DFT results

HSE06-D3//r²SCAN+rVV10 run on SiH4 adsorbed on silanol-terminated α-quartz SiO2(0001), 9.7 geminal Si–OH nm⁻², molecular adsorption, coverage 0.70 nm⁻² (remark: the same calculation in r2SCAN+rVV10 missed its lab check) finished: adsorption energy (negative if bound) = -0.22 eV
ωB97M-V//r²SCAN+rVV10 run on AlMe3 adsorbed on β-Si3N4(0001) with 6.0 OH and 6.0 NH per nm², molecular adsorption, coverage 0.67 nm⁻² (remark: not checked against measurements; counts from the monomer, though the vapour can be largely dimers; the surface is metastable, as it has a lower form) finished: adsorption energy (negative if bound) = -1.18 eV
RPBE-D3//r²SCAN+rVV10 run on trisilylamine adsorbed on amorphous InGaZnO4 with 6.9 OH per nm², coverage 0.86 per nm², intact (remark: not checked against measurements; one small patch, and a learned potential made the glass; the surface is metastable, as it has a lower form; at best metastable, as a reacted form is lower in r2SCAN+rVV10) finished: adsorption energy (negative if bound) = -0.63 eV
RPBE//rev-vdW-DF2 run on SiI3N(C(CH3)(NCH3))(CH3) at the Ni/Si-terminated NiSi(111) surface (remark: the same calculation in rev-vdW-DF2 missed its lab check; a lower, chelated state may have been missed; some starts fell apart, so it may be short-lived) finished: adsorption energy (negative if bound) = 0.88 eV, formation energy (against CH4(g), NH3(g), SiH4(g), HI(g) and H2(g)) = 4.18 eV